First-principles data

crystal	symmetry	case	functional	result
Ta5Fe6GeSb4	I-4	double counting: fixed, bands: r2scan, kelvin: 600	r2SCAN+DMFT at 600 K with a fixed double counting	resistivity's change with a tenth of the assumed scattering rate 21 %; paramagnet's power factor at 600 K by DMFT 0.1 μW/(cm K²); paramagnet's electronic thermal conductivity at 600 K by DMFT 0.1 W/(m K)
cubic CoPt₃	Pm-3m	double counting: fixed, bands: r2scan, kelvin: 600	r2SCAN+DMFT at 600 K with a fixed double counting	resistivity's change with a tenth of the assumed scattering rate 57 %
Ruddlesden-Popper Ba₂RuO₄	-	double counting: following, bands: r2scan, kelvin: 600	r2SCAN+DMFT at 600 K	resistivity's change with a tenth of the assumed scattering rate 31 %; paramagnet's electronic thermal conductivity at 600 K by DMFT 3.7 W/(m K)
tetragonal MnFeAs	P4/nmm	double counting: fixed, bands: r2scan, kelvin: 600	r2SCAN+DMFT at 600 K with a fixed double counting	resistivity's change with a tenth of the assumed scattering rate 2 %; paramagnet's power factor at 600 K by DMFT 0.4 μW/(cm K²); paramagnet's electronic thermal conductivity at 600 K by DMFT 6.5 W/(m K)
tetragonal Nd₂MnN₂	I4/mmm	double counting: following, bands: r2scan, kelvin: 600	r2SCAN+DMFT at 600 K	resistivity's change with a tenth of the assumed scattering rate 39 %; paramagnet's power factor at 600 K by DMFT 1.8 μW/(cm K²); paramagnet's electronic thermal conductivity at 600 K by DMFT 10.1 W/(m K)
cubic CrFe₃Si₄	Im-3m	-	r2SCAN+DMFT at 600 K with a fixed double counting	resistivity's change with a tenth of the assumed scattering rate 71 %
hexagonal YCoSn	P-62m	double counting: fixed, bands: r2scan, kelvin: 600	r2SCAN+DMFT at 600 K with a fixed double counting	resistivity's change with a tenth of the assumed scattering rate 70 %
rhombohedral LiMnScTi₃O₈	R3m	double counting: following, bands: pbesol, kelvin: 600	PBEsol+DMFT at 600 K	resistivity's change with a tenth of the assumed scattering rate 57 %
orthorhombic Fe₃N (triiron nitride)	C222₁	double counting: fixed, bands: r2scan, kelvin: 600	r2SCAN+DMFT at 600 K with a fixed double counting	resistivity's change with a tenth of the assumed scattering rate 5 %; paramagnet's electronic thermal conductivity at 600 K by DMFT 12.8 W/(m K)
monoclinic IrV₂O₆	P2₁/c	double counting: following, bands: r2scan, kelvin: 600	r2SCAN+DMFT at 600 K	resistivity's change with a tenth of the assumed scattering rate 45 %; paramagnet's electronic thermal conductivity at 600 K by DMFT 2.7 W/(m K)
hexagonal Tb₂Fe₃Al	P6₃/mmc	double counting: fixed, bands: r2scan, kelvin: 600	r2SCAN+DMFT at 600 K with a fixed double counting	resistivity's change with a tenth of the assumed scattering rate 10 %; paramagnet's electronic thermal conductivity at 600 K by DMFT 11.2 W/(m K)
MgFe2As2	P-4m2	double counting: fixed, bands: r2scan, kelvin: 600	r2SCAN+DMFT at 600 K with a fixed double counting	resistivity's change with a tenth of the assumed scattering rate 5 %; paramagnet's electronic thermal conductivity at 600 K by DMFT 4.5 W/(m K)